GaCl2(NC4H8) → GaCl(NC4H8) + Cl (gas phase), ligand: pyrrolidino | B2GP-PLYP-D3(BJ)//ωB97X-D3(BJ) (remark: not checked against measurements) | bond dissociation energy at 0 K 4.34 eV
the gas-phase dissociative electron attachment e⁻ + SiClI → SiCl + I⁻ | ωB97M-V//ωB97X-D3(BJ) (remark: not checked against measurements) | thermochemical threshold energy at 0 K -0.01 eV
gaseous SnHI2, name: hydridodiiodotin | PBE0-D3(BJ)//ωB97X-D3(BJ) (remark: not checked against measurements; probably a little low, as the bonds to iodine come out too short) | vertical electron affinity 2.48 eV | anion vertical detachment energy 3.47 eV
bare W(110), surface W atom (bonded to 14 W; 2.2 Å below the surface's top heavy atom; one of 16 alike) | RPBE ΔSCF on r2SCAN+rVV10 geometries (remark: its lab check passed, but had no case like this) | core-level W 4f7/2 binding energy (from the Fermi level, calibrated to one measured line) 31.40 eV | core-level W 4f7/2 binding-energy shift (relative to the substrate's own line) 0.01 eV